First-principles data

magnesium aluminium oxide spinel, Sb_Al defect | DD-RSH-CAM | r_min(Sb–O), charge state q = +2 1.95 Å | Sb displacement from the ideal lattice site, charge state +2 0.00 Å | r_min(Sb–O), charge state q = 0 2.19 Å | Sb displacement from the ideal lattice site, charge state 0 0.01 Å | r_min(Sb–O), charge state q = -2 2.24 Å | Sb displacement from the ideal lattice site, charge state -2 0.01 Å